Calculated properties

PBEsol+U gives U2O2Cl5 [Cmmm] (remark: doubtful) a density of states within about 0.4 eV of the Fermi level of 0.295 states/eV per atom and a spin polarisation near the Fermi level of 100 %. HSEsol predicts that the (110) surface of FeNi5 [P4/mmm] (10.4 Å film) has a computed band gap of 0.0 eV. MACE-MPA-0 (machine-learned potential) predicts that the (010) surface of Au3Ag4 [Immm] (6.1 Å film) has a surface energy of 0.8 J/m2. DFT-PBEsol gives a neutral C interstitial in Th7Te12 [P-6] (38-atom cell, Te-rich) a formation energy of 0.8 eV. SG4 predicts that Ti2V2SiC2 [C2/m] (remark: doubtful: it includes the strain energy of another functional's geometry) has a formation energy of -0.5 eV/atom. DFT-HSE06 gives the (10-10) surface plane of LaScNi₂Ga₂ [P-3m1, No. 164] (11.0 Å thin film) a work function of 4.3 eV. HISS gives the (010) surface plane of GaAlPSb [Cm, No. 8] (4.1 Å thin film) a computed smallest direct gap of 2.499 eV. DFT-r2SCAN predicts that Sn substituting for In (9-fold site) in CoAuIn3 [P3m1] (1 in 18) has a substitution energy of 0.2 eV. DFT-PBEsol gives the (010) surface plane of Ga₂PSb [C2/m, No. 12] (7.3 Å thin film) a mean distance to the nearest neighbour of 2.526 Å, a distance between the film's outermost nuclei of 5.602 Å and a shortest distance between two atoms of 2.403 Å. DFT-r2SCAN predicts that a neutral H interstitial in Cs₂LiMnH₆ [P-3, No. 147] (30 atoms per supercell) has a net spin moment of the cell of 5 μB and a largest spin moment on one atom of 2.083 μB. DFT (LDA) gives Bi substituting for S (site 2 of 3) in La₃CuSiS₇ [P6₃, No. 173] (on 1 of 14 sublattice sites) (remark: doubtful: it includes the strain energy of another functional's geometry) a substitution energy of 4.4 eV. PET-MAD-S 1.6+D3(BJ) (machine-learned potential) predicts that Cd₂PbGeP₄ [I-4, No. 82] has a formation energy of -0.1 eV/atom. DFT-HSE06 predicts that a neutral vanadium-on-Ta antisite defect (site 3 of 3) in Ta₄NbVN₆ [P-6, No. 174] (36 atoms per supercell) has a density of states within about 0.4 eV of the Fermi level of 0.102 states/eV per atom. DFT-r2SCAN predicts that As substituting for N in Ba4N2F [R-3m] (1 in 8) has a lattice constant a of 4.083 Å, a lattice constant c of 43.09 Å, a mean distance from the doped site to its 6 nearest neighbours of 3.035 Å and a change in volume per atom of 4.838 %. DFT-HSE06 gives the (110) surface of Hf3Cu [P4/mmm] (4.4 Å film) a work function of 4.0 eV. DFT-HSE06 gives a (11-20) slab of Pt₂NiAg (~8 Å thick, outermost Ag replaced by Au) (remark: doubtful) a work function of 4.7 eV.